Within PET-MAD-S 1.6 (machine-learned potential), Li<sub>5</sub>H<sub>4</sub>F (space group R-3m, rhombohedral) is found to have a min. optical phonon freq. at Γ (imag. as negative) of 139.3 cm⁻¹. Within PET-OMat-S (machine-learned potential), WTi<sub>4</sub>C<sub>4</sub> (space group I4/m, tetragonal) is found to have a B<sub>0</sub> of 226 GPa.